DFT results

monoclinic SnMg<sub>2</sub>O<sub>4</sub> (C2/m) | RS-DDH | theoretical direct band gap 5.477 eV
monoclinic SnMgP<sub>2</sub>O<sub>8</sub> (C2/m) | HSE06 | theoretical direct band gap 4.998 eV
As2S2Se (R3m), -1% biaxial strain in the (0001) plane | rev-vdW-DF2 | theoretical direct band gap 0.669 eV
trigonal S (P3<sub>2</sub>21), biaxially strained by +4.5% in the (11-20) plane | TASK | theoretical direct band gap 2.478 eV
rhombohedral Al<sub>2</sub>B<sub>3</sub>P<sub>4</sub>As (R3m), (0001)-plane biaxial strain: -3%, cell clamped out of plane | TASK | theoretical direct band gap 1.968 eV
rhombohedral Ag<sub>3</sub>Na<sub>3</sub>As<sub>2</sub> (R-3m), uniaxial strain ∥ [1-100]: +3.6% | B1WC | theoretical direct band gap 1.284 eV
tetragonal Lu<sub>2</sub>Pb<sub>2</sub>O<sub>5</sub> (P4/mmm), lattice fixed to that of Ba<sub>2</sub>Lu<sub>2</sub>O<sub>5</sub> | HSE06 | theoretical direct band gap 1.415 eV | reciprocal of the direction-averaged inverse hole effective mass 0.772 m0 | elastic tensor component C<sub>11</sub> 77.92 GPa | elastic tensor component C<sub>12</sub> 174.5 GPa | elastic tensor component C<sub>13</sub> 49.41 GPa | elastic tensor component C<sub>33</sub> 116.9 GPa
orthorhombic ordered Na<sub>0.75</sub>Li<sub>0.25</sub>Se (Amm2) | HSE12s | theoretical direct band gap 2.410 eV
rhombohedral Be<sub>4</sub>NaAs<sub>3</sub> (R-3m) | HSE06 | theoretical direct band gap 2.337 eV
Zr3Si2GeN8 (Cm), at 10 GPa | LAK | theoretical direct band gap 1.222 eV
trigonal ordered Hg<sub>0.5</sub>Zn<sub>0.5</sub>Se<sub>0.25</sub>Te<sub>0.75</sub> (P3m1) | HSE06 | theoretical direct band gap 0.348 eV
orthorhombic GeSi<sub>2</sub>O<sub>6</sub> (C222), biaxially strained by -0.8% in the (001) plane | HSE06@PBE | theoretical direct band gap 6.700 eV